DFT results

Formula, Case, Functional, Remark, Magnitude of the lateral cation–anion polar displacement at the film's mid-thickness [Å], Size of the out-of-plane polar shift between the cation and anion sublattices in the middle of the film [Å]
free-standing (110) slab of tetragonal (P42/nmc) ZrO2 with 6 cation layers, "Miller indices referred to a 3.6 × 3.6 × 5.2 Å cell, NH substituted for O, 1 per 26 Å² surface cell on each side", r2SCAN+rVV10, not checked against measurements; it may have no barrier to the lower form; only metastable, 0.032, 0.000
free-standing (100) slab of tetragonal (P42/nmc) Hf0.5Zr0.5O2 with 8 cation layers, "indexed with a = 3.6 Å, b = 3.6 Å, c = 5.2 Å, Hf and Zr on alternating planes, each surface with 3 × (2 F in place of one O) per 37 Å²", r2SCAN+rVV10, not checked against measurements; it may have no barrier to the lower form; only metastable, 0.059, 0.033
free-standing (001) slab of tetragonal (P42/nmc) HfO2 with 6 cation layers, "hkl in the 3.6 × 3.6 × 5.2 Å cell setting, 2 HCl/25 Å² adsorbed on each face", r2SCAN+rVV10, not checked against measurements, 0.028, 0.000